DFT results

Q: What does PBEsol give for Al2GaZnMg (space group I4mm, No. 107)?
A: The average volume per atom is 17.9 Å³ per atom.

Q: What does HSE06 give for WVGe4 (space group C2/m, No. 12)?
A: The N(E) within ~0.2 eV of EF is 0.294 states/eV per atom.

Task: estimate the PBEsol result for CuMo4 (space group I4/m, No. 87) (at the lattice parameters of Mo4Ag).
Answer: N(E) within ~0.2 eV of EF 0.920 states/eV per atom, direction-averaged ωp 4.616 eV, in-plane Drude plasma frequency 4.336 eV, ωp ∥ c 5.130 eV, directionally averaged resistivity–mean free path product 9.337 10⁻¹⁶ Ω m² and in-plane ρλ product 10.55 10⁻¹⁶ Ω m²

Q: What does optB88-vdW give for Ba2Co3S5 (space group Cmmm) (remark: not the ground state)?
A: The N(E) within ~0.2 eV of EF is 0.856 states/eV per atom, the spin polarisation in the vicinity of the Fermi level is -76.95 % and the highest spin magnetic moment among all atomic sites is 2.041 Bohr magnetons.

Q: What does HSE06 give for InAlSc (space group F-43m, No. 216)?
A: The theoretical band gap is 0.00 eV.

Task: estimate the N12 result for Al3Ga2RuSc3 (space group P-62m, No. 189).
Answer: formation energy -0.71 eV/atom

Task: estimate the rVV10 result for MoS3 (space group P4/ncc, No. 130).
Answer: formation energy -0.49 eV/atom
Experiment gives MoS3 (phase not stated) a formation enthalpy of -61.2 kcal/mol (298 K).

Task: estimate the HSE06 result for InCu4Ca (space group F-43m, No. 216).
Answer: min. optical phonon freq. at Γ (imag. as negative) 99.85 cm-1

Q: What does WC give for SrAg2Y (space group Fm-3m) (on the lattice of SrMg2Y)?
A: The theoretical band gap is 0.00 eV.

Task: estimate the r2SCAN+D3(BJ) result for AlGaCu2Se4 (space group I-4, No. 82) (applied [110]–[001] shear of +3.6%).
Answer: strain energy per atom 3.807 meV per atom and σ_shear 1.586 GPa

Task: estimate the r2SCAN result for MAX-phase GaV2C (+2.4% uniaxial strain parallel to [11-20]).
Answer: c 12.68 Å, mass density 6.387 g/cc, average nearest-neighbour interatomic distance 2.175 Å, distance from vanadium to the closest atom in its first coordination shell 2.004 Å, maximum distance from V to its first-shell neighbors 2.025 Å and strain averaged over the two transverse directions -0.529 %
As measured, unstrained GaV2C (MAX phase, P63/mmc) has a = 2.93, c = 12.84 Å. As measured, unstrained GaV2C (P63/mmc) has a density of 6.39 g/cm³ (theoretical density from lattice parameters).

Q: What does r2SCAN give for HgBeGe2As4 (space group I-42m, No. 121)?
A: The average volume per atom is 22.3 Å³ per atom.